Calculations on the gas-phase dissociative electron attachment e⁻ + MoO2Cl(OtBu) → MoO2Cl⁻ + OtBu with r2SCAN-D4//ωB97X-D3(BJ) (remark: not checked against measurements; a ground state's spin is unsure) yield a thermochemical threshold energy at 0 K of 2.06 eV.